{"formula": "Y2Sc4InN7", "sg": "Cm", "case": "-2.25% uniaxial strain along [100]", "xc": "PET-OMAD-S (machine-learned potential)", "volume [Å³ per atom]": 12.1}
{"formula": "KMgP", "sg": "P4/nmm", "xc": "PBEsol+D3(BJ)", "mean electron mass [electron masses]": 0.28}